Calculated properties

tBuCOOH adsorbed on amorphous SiO2 with 4.1 OH per nm², coverage 0.69 per nm², intact / r2SCAN+rVV10 (remark: one small patch, and a learned potential made the glass; the surface is metastable, as it has a lower form) / Q<sub>Bader</sub>(adsorbate), net: 0.04 e / vacuum energy level shift on adsorption: 0.09 eV
reaction Ru(cyclo[C(C(CH3)2)CHCHC(CH3)CHCH])* → Ru* + cyclo[C(C(CH3)2)CHCHC(CH3)CHCH]* on Ru(0001) / harmonic transition-state theory on rev-vdW-DF2 (remark: this method missed its lab check on barriers; the barrier may be too low, as DFT didn't follow the whole path) / log₁₀ of the forward rate constant k<sub>f</sub> (s⁻¹) at 200 °C: 7.6 / log₁₀ of the forward rate constant k<sub>f</sub> (s⁻¹) at 300 °C: 8.3 / log₁₀ of the forward rate constant k<sub>f</sub> (s⁻¹) at 400 °C: 8.8 / log10 of the backward rate constant in site⁻¹ s⁻¹ at 300 °C and unit coverages: 5.0
O vacancy in a-InGaZnO<sub>4</sub> / DD-PBE0 (remark: a learned potential made the glass; not checked against measurements; in r2SCAN it would probably ionise first at most sites; a larger cell would probably lower r2SCAN's barrier at most sites) / site-to-site standard deviation of the minimum single-hop vacancy migration barrier, q = 0: 0.62 eV
amorphous multicomponent oxide with In, Ga and Zn cations in a mole ratio of 2:3:1, Ga atom (bonded to 4 O; 3.26 Å from the defect) at interstitial H (charge +1; as a hydroxyl; nearest metals Ga at 2.6 Å, Zn at 2.6 Å, Ga at 2.6 Å, Ga at 2.9 Å and Ga at 3.3 Å) / DFT (r2SCAN) (remark: such values missed their lab check; a learned potential made the glass) / ⁷¹Ga quadrupole coupling constant (C_Q): 16.1 MHz / quadrupole asymmetry parameter η: 0.05
wurtzite CoO(0001) with 5.7 bridging OH per nm² (a model of cobalt's native oxide), reaction O-H* + HfCl4 → O-HfCl3* + HCl at a full inhibitor layer of acetic acid (bound by AcOH + OH* → C2H3O2* + H2O; 5.7 per nm²), less one molecule per cell,, 1.40 nm² cell, gas at 10 Pa / transition-state theory on optB88-vdW//r2SCAN+rVV10 (remark: not checked against measurements; from a constrained structure, not a true saddle; the products lie above the transition state; this method nearly closes the oxide's gap; with estimated vibrations) / Arrhenius activation energy of the reaction from the adsorbed state at 250 °C: 0.86 eV / log10 of the forward rate constant from the adsorbed state (s⁻¹) at 250 °C: 4.8 / lg of the reactive collision probability at the surface at 250 °C: 0.0
S substituting for Si at the coincidence interface of B20 CoSi(001) with Ta-terminated WC-type TaN(0001), one solute atom per 1.54 nm², matched at 8:21 surface cells, rotated by 0°, TaN strained by -0.5% and -1.5% / DFT (r2SCAN) (remark: not checked against measurements; an idealized interface, with no sites tried inside the TaN; the host has moments that may be an artifact; the interface was relaxed in a higher electronic state; the conductor would break within itself first) / surface segregation energy from a substitutional site in bulk CoSi to the TaN fracture surface (negative if favorable): -4.05 eV
Cu(111) (clean surface), reaction Ru(tmm)(CO)3 → Ru(tmm)(CO)2* + CO* (Ru(tmm)(CO)3 = tricarbonyl(trimethylenemethane)ruthenium) at a full inhibitor layer of 1-hexyne (bound by BuCCH → C6H9* + ½ H2; 6.1 per nm²), less one molecule per cell,, 1.48 nm² cell, gas at 10 Pa / transition-state theory on r2SCAN+rVV10 (remark: not checked against measurements; from a constrained structure, not a true saddle; the inhibitors move aside, over an unknown barrier; the product can fall back, so it assumes a further step that takes 1 s; the top may be a constrained point on the way into the layer; with estimated vibrations) / common logarithm of the net per-site reaction rate in s⁻¹ at 150 °C, competition from other reactions ignored: -16.2 / common logarithm of the net per-site reaction rate in s⁻¹ at 250 °C, competition from other reactions ignored: -14.0 / common logarithm of the net per-site reaction rate in s⁻¹ at 350 °C, competition from other reactions ignored: -13.7
a-Si<sub>3</sub>N<sub>4</sub> with 4.3 NH<sub>2</sub>/nm² and 4.3 NH/nm², inhibitor layer of ethanol (bound by EtOH → C2H5O* + H*, opening a bond of the surface), 1.16 nm² cell / optB88-vdW//r2SCAN+rVV10 (remark: r2SCAN+rVV10 missed its lab check on layers' densities and losses; one patch of a glass that a learned potential made; sensitive to the site; the slab has a lower form; this layer may not form) / ΔE<sub>rxn</sub> per added molecule, 0 → 0.9 nm⁻²: -1.88 eV